Compound  Space group  Theory  Formation energy from the elements [eV atom⁻¹]
LaCu6Si2  P4/mmm  HSE06  -0.3
In2GeTe  I-42d  PBEsol  -0.1